Task: estimate the PBE+D3(BJ) result for a two-dimensional (2D) nanosheet of monoclinic W3S5Se in Cm (2 ML) (remark: doubtful).
Answer: electron affinity 3.6 eV

Q: What does DFT-HSE06 give for a sheet of SiP?
A: The electron affinity is 3.6 eV.